crystal & space group & case & functional & formation energy [eV per atom] & experiment \\
\hline
CuBe2GaTe4 & I-42m, no. 121 & - & r2SCAN+rVV10 & -0.37 & - \\
Cs2InAsTe & Pbcm, no. 57 & - & r2SCAN+rVV10 & -0.85 & - \\
Ca3C18F2 & P-62m, no. 189 & - & r2SCAN+rVV10 & -0.55 & - \\
CaCoPt4AuSn & Pmmn, no. 59 & - & r²SCAN & -0.44 & - \\
CuSe2 & Pa-3, no. 205 & - & r²SCAN & -0.13 & CuSe2 (phase not stated): formation enthalpy = -41.2 kJ/mol (298 K) \\
Rb2GeCl4 & Pnma, no. 62 & NM calculation & r2SCAN+rVV10 & -1.76 & - \\
GdBi7In8S24 & Cm, no. 8 & - & r2SCAN+rVV10 & -0.71 & - \\
LiCaZnSiC6 & Cm, no. 8 & - & r²SCAN & -0.16 & - \\
Ta4PtC4 & I4/m, no. 87 & - & GGA-PBEsol & -0.42 & - \\
Co2Ni5Ga4Sb4 & R-3m, no. 166 & - & r2SCAN+rVV10 & -0.26 & - \\
Mg2CoGa & P63/mmc & - & r2SCAN+rVV10 & -0.02 & - \\
RhSiTe & P-3m1, no. 164 & - & r2SCAN+rVV10 & -0.19 & - \\